First-principles data

- Ag1 Cr1 F6 in P-1: r2SCAN+U+rVV10 principal EFG component V$_{zz}$ at the Ag site -18.5 ×10²¹ V/m², asymmetry parameter of the electric field gradient at Ag 0.37, principal EFG component V$_{zz}$ at the Cr site -7.80 ×10²¹ V/m², asymmetry parameter of the electric field gradient at Cr 0.80, Cr NQCC (absolute value) 28.3 MHz, highest-frequency Cr NQR line 15.6 MHz
- Ca5 Sn1 Te6 in C2/m: r2SCAN+SOC hole-band spin splitting 0.00 meV, valence-band spin-splitting coefficient α 0.00 eV Å, magnitude of the conduction-band spin splitting 0.00 meV, conduction-band spin-splitting constant α 0.00 eV Å
- Ir (iridium) in P6$_{3}$/mmc: DFT (r2SCAN) second-order elastic constant C$_{11}$ 688 GPa, second-order elastic constant C$_{12}$ 226 GPa, second-order elastic constant C$_{13}$ 218 GPa, second-order elastic constant C$_{33}$ 702 GPa, second-order elastic constant C$_{44}$ 176 GPa
- Al4 Ca1 Ga2 Pd1 in P4/mmm: DFT (r2SCAN) second-order elastic constant C$_{11}$ 159 GPa, second-order elastic constant C$_{12}$ 23.1 GPa, second-order elastic constant C$_{13}$ 69.2 GPa, second-order elastic constant C$_{33}$ 132 GPa, second-order elastic constant C$_{44}$ 55.6 GPa, second-order elastic constant C$_{66}$ 39.8 GPa
- Au17 La2 in R-3m: DFT (r2SCAN) principal EFG component V$_{zz}$ at the La site 2.77 ×10²¹ V/m², asymmetry parameter of the electric field gradient at La 0.00, La NQCC (absolute value) 13.8 MHz, highest-frequency La NQR line 2.96 MHz
- Al1 F1 O3 Te1 in P2$_{1}$/c: DFT (r2SCAN) mean net atomic charge of Al from Bader analysis 2.61 e, mean net atomic charge of Te from Bader analysis 2.49 e, mean net atomic charge of O from Bader analysis -1.40 e, mean net atomic charge of F from Bader analysis -0.90 e
- Be1 H3 K1 in P2$_{1}$/c: DFT (r2SCAN) computed energy gap 4.63 eV
- As1 Br6 Cu1 Fr2 in Fm-3m: r2SCAN+rVV10 principal EFG component V$_{zz}$ at the Fr site 0.00 ×10²¹ V/m², principal EFG component V$_{zz}$ at the Cu site 0.00 ×10²¹ V/m², principal EFG component V$_{zz}$ at the As site 0.00 ×10²¹ V/m², principal EFG component V$_{zz}$ at the Br site 39.6 ×10²¹ V/m², asymmetry parameter of the electric field gradient at Br 0.00, Br NQCC (absolute value) 296 MHz